{"compound": "amorphous Si64Ca28Mg8 oxynitride with 26% N", "method": "r2SCAN", "remark": "a learned potential made the glass", "static dielectric constant ε0": 8.07}
{"compound": "a-Ti0.8Nb0.2Ox", "method": "r2SCAN", "remark": "a learned potential made the glass", "static dielectric constant ε0": 31.0}